{"compound": "BeP2(001) slab", "space_group": "P41212", "system": "thickness t = 17.0 Å", "method": "HSE06 hybrid DFT", "surface energy [J/m2]": 0.79}
{"compound": "AlZnCu4", "space_group": "C2/m", "method": "DFT (PBEsol)", "density of states within about 0.2 eV of the Fermi level [states/eV per atom]": 0.267}